crystal & system & functional & remark & result \\
\hline
a-SiBCN (8 at.% H, Si₂₈B₂₄N₅₄C₈H₁₀ supercell) & reaction B-C + HF → B-F + H-C of one molecule with one B-C bond, at one 1.64 Å bond picked for a low product, with the attacked B bonded to 1 N and 2 C, and the leaving C to 2 B and 2 Si at angles of 91°, 117° and 121° to the bond & PBE0-D3(BJ) on r2SCAN+rVV10 geometries & the glass is a bond-switching model; this glass's gap and easiest reactions may be those of defects & computed gap of the cell at Γ (before the molecule comes) 3.82 eV \\
amorphous hydrogenated silicon carbonitride (a-SiCN:H) containing 39 at.% hydrogen (Si₃₆N₂₂C₂₈H₅₄ model) & reaction Si-N + H2O → Si-OH + H-N of one molecule with one Si-N bond, attack on Si bonded to 4 N, cleaving one typical 1.72 Å bond to N that links 3 Si, at 120° and 127° to that bond & PBE0-D3(BJ) on r2SCAN+rVV10 geometries & the glass is a bond-switching model & computed gap of the cell at Γ (before the molecule comes) 5.49 eV; computed gap of the cell at Γ (with the molecule beside it, before it reacts) 5.55 eV \\